DFT results

ωB97X-D3(BJ) gives the transition state of the gas-phase reaction Al(CH3CH(CH3)O)(CH3)2 + Si(NH2)4 → Al(NHSi(NH2)3)(CH3)2 + CH3CH(CH3)OH (singlet path; second reactant: a molecular model of an amino group; surface modeled: silicon nitride) an unsigned imaginary frequency ν_i of 1119 1/cm and a sum of Hirshfeld charges on the atoms of the first reactant of -0.03 e.